{"compound": "gas-phase dissociative ionization e⁻ + GeCl3(NMe2) → GeCl3 + NMe2⁺ (rearranged) + 2 e⁻", "method": "B2GP-PLYP-D3(BJ)//ωB97X-D3(BJ)", "remark": "not checked against measurements", "thermochemical onset at 0 K [eV]": 8.88}